Computed values

formula; symmetry; theory; result
AuZnAl; Fddd; r²SCAN; "elastic modulus c44 16.1 GPa; elastic modulus c55 20.9 GPa; elastic modulus c66 12.2 GPa"
RbK2TlBr4; P2/m; HSE06; computed energy band gap 4.7 eV